Computed values

We ran HSE06 on interstitial silicon in α-quartz SiO₂ (P3₂21, No. 154) (charge +3, spin 1/2, about C1 symmetry, nucleus: O with 2 Si at 1.62 to 1.65 Å, 2.53 Å from the atom with the most spin) (remark: this charge is never the stable one) and found that its principal ¹⁷O hyperfine value (smallest in size) is -89.5 MHz, its principal ¹⁷O hyperfine value (middle in size) is -89.9 MHz, its principal ¹⁷O hyperfine value (largest in size) is -129 MHz and its core-polarization part of the isotropic ¹⁷O hyperfine coupling is 8.81 MHz.
When a tungsten-for-indium substitution complexed with a zinc vacancy in ZnGaInO₄ (P2/m, No. 10) (Ga and Zn ordered in rows, charge +2, spin 1/2, on the In site with 6 O at a mean 2.19 Å, about C1 symmetry, nucleus: O with 1 Zn at 1.99 Å and 3 In at 2.16 to 2.18 Å, 2.92 Å from the atom with the most spin) is calculated with HSE06 (remark: not fully relaxed), the principal ¹⁷O hyperfine value (smallest in size) is 0.71 MHz, the principal ¹⁷O hyperfine value (middle in size) is 0.82 MHz, the principal ¹⁷O hyperfine value (largest in size) is -9.14 MHz and the core-polarization part of the isotropic ¹⁷O hyperfine coupling is 2.53 MHz.
When an arsenic-for-oxygen substitution in monoclinic Ga₂O₃ (charge +2, spin 1/2, on the O site with 3 Ga at a mean 1.91 Å, about C1 symmetry, nucleus: O with 3 Ga at 1.86 to 1.96 Å, 2.66 Å from the atom with the most spin) is calculated with HSE06 (remark: this charge is never the stable one), the principal ¹⁷O hyperfine value (smallest in size) is -29.0 MHz, the principal ¹⁷O hyperfine value (middle in size) is -29.4 MHz, the principal ¹⁷O hyperfine value (largest in size) is -64.5 MHz and the core-polarization part of the isotropic ¹⁷O hyperfine coupling is 9.32 MHz.
When a molybdenum-for-hafnium substitution in baddeleyite-type HfO₂ (charge -3, spin 1/2, about C1 symmetry, nucleus: O with 2 Hf at 1.99 to 2.08 Å and 1 Mo at 2.21 Å, 2.21 Å from the atom with the most spin) is calculated with HSE06 (remark: this charge is never the stable one), the principal ¹⁷O hyperfine value (smallest in size) is 0.60 MHz, the principal ¹⁷O hyperfine value (middle in size) is 3.17 MHz, the principal ¹⁷O hyperfine value (largest in size) is 5.23 MHz and the core-polarization part of the isotropic ¹⁷O hyperfine coupling is 0.22 MHz.
We ran HSE06 on a carbon-for-oxygen substitution complexed with hydrogen in an interstitial position in alpha-Al₂O₃ (charge 0, spin 1/2, about C1 symmetry, nucleus: O with 4 Al at 1.87 to 1.99 Å, 2.7 Å from the atom with the most spin) and found that its principal ¹⁷O hyperfine value (smallest in size) is -16.3 MHz, its principal ¹⁷O hyperfine value (middle in size) is -16.3 MHz, its principal ¹⁷O hyperfine value (largest in size) is -35.5 MHz and its core-polarization part of the isotropic ¹⁷O hyperfine coupling is 4.80 MHz.
We ran HSE06 on hydrogen in an interstitial position in rutile TiO₂ (charge 0, spin 1/2, about C1 symmetry, nucleus: O with 3 Ti at 1.88 to 1.98 Å, 1.98 Å from the atom with the most spin) and found that its principal ¹⁷O hyperfine value (smallest in size) is -0.25 MHz, its principal ¹⁷O hyperfine value (middle in size) is 9.56 MHz, its principal ¹⁷O hyperfine value (largest in size) is 11.9 MHz and its core-polarization part of the isotropic ¹⁷O hyperfine coupling is -1.28 MHz.
When a nitrogen-for-oxygen substitution in monoclinic ZrO₂ (P2₁/c, No. 14) (charge 0, spin 1/2, on the O site with 3 Zr at a mean 2.09 Å, about C1 symmetry, nucleus: O with 3 Zr at 2.05 to 2.15 Å, 2.83 Å from the atom with the most spin) is calculated with HSE06 (remark: this charge is never the stable one), the principal ¹⁷O hyperfine value (smallest in size) is -1.31 MHz, the principal ¹⁷O hyperfine value (middle in size) is -1.54 MHz, the principal ¹⁷O hyperfine value (largest in size) is -13.9 MHz and the core-polarization part of the isotropic ¹⁷O hyperfine coupling is 3.32 MHz.
We ran HSE06 on Ge on Hf's site in HfZrO4 (Pc) (polar orthorhombic phase, Hf and Zr in alternate (001) planes, charge +1, spin 1/2, about C1 symmetry, nucleus: O with 1 Ge at 1.98 Å, 1 Hf at 2.09 Å and 1 Zr at 2.24 Å, 2.32 Å from the atom with the most spin) and found that its principal ¹⁷O hyperfine value (smallest in size) is -0.75 MHz, its principal ¹⁷O hyperfine value (middle in size) is -1.47 MHz, its principal ¹⁷O hyperfine value (largest in size) is -130 MHz and its core-polarization part of the isotropic ¹⁷O hyperfine coupling is 36.5 MHz.
We ran HSE06 on a vacancy of Ge next to a vacancy of O in rutile GeO2 (P42/mnm) (charge -1, spin 1/2, about Cs symmetry, nucleus: O with 2 Ge at 1.90 to 1.91 Å, with the most spin) and found that its principal ¹⁷O hyperfine value (smallest in size) is 80.3 MHz, its principal ¹⁷O hyperfine value (middle in size) is 84.1 MHz, its principal ¹⁷O hyperfine value (largest in size) is -316 MHz and its core-polarization part of the isotropic ¹⁷O hyperfine coupling is 113 MHz.
When an aluminum-for-zinc substitution complexed with a zinc vacancy in ZnO (charge 0, spin 1/2, about C1 symmetry, nucleus: O with 4 Zn at 1.97 to 1.99 Å, 3.0 Å from the atom with the most spin) is calculated with HSE06, the principal ¹⁷O hyperfine value (smallest in size) is 1.42 MHz, the principal ¹⁷O hyperfine value (middle in size) is 1.49 MHz, the principal ¹⁷O hyperfine value (largest in size) is -14.7 MHz and the core-polarization part of the isotropic ¹⁷O hyperfine coupling is 4.45 MHz.
We ran HSE06 on an oxygen vacancy complexed with hydrogen in an interstitial position in A-La₂O₃ (charge -2, spin 3/2, on the O site with 4 La at a mean 2.39 Å, about C3v symmetry, nucleus: O with 6 La at 2.68 to 2.83 Å, 6.52 Å from the atom with the most spin, mean of 3 alike) (remark: the ground state is unsure) and found that its principal ¹⁷O hyperfine value (smallest in size) is -1.65 MHz, its principal ¹⁷O hyperfine value (middle in size) is -1.74 MHz, its principal ¹⁷O hyperfine value (largest in size) is -2.65 MHz and its core-polarization part of the isotropic ¹⁷O hyperfine coupling is 0.20 MHz.
We ran HSE06 on an iron-for-indium substitution in bixbyite In₂O₃ (charge +2, spin 3/2, on the In site with 6 O at a mean 2.18 Å, about S6 symmetry, nucleus: O with 4 In at 2.11 to 2.25 Å, 4.02 Å from the atom with the most spin, mean of 6 alike) and found that its principal ¹⁷O hyperfine value (smallest in size) is 0.24 MHz, its principal ¹⁷O hyperfine value (middle in size) is -0.39 MHz, its principal ¹⁷O hyperfine value (largest in size) is -1.19 MHz and its core-polarization part of the isotropic ¹⁷O hyperfine coupling is -0.07 MHz.
When a tin vacancy in rutile SnO₂ (P4₂/mnm, No. 136) (charge -1, spin 1/2, about C1 symmetry, nucleus: O with 1 O at 1.31 Å and 1 Sn at 2.39 Å, part of the defect and with the most spin) is calculated with HSE06 (remark: the state is in doubt), the principal ¹⁷O hyperfine value (smallest in size) is 44.2 MHz, the principal ¹⁷O hyperfine value (middle in size) is 49.4 MHz, the principal ¹⁷O hyperfine value (largest in size) is -268 MHz and the core-polarization part of the isotropic ¹⁷O hyperfine coupling is 88.2 MHz.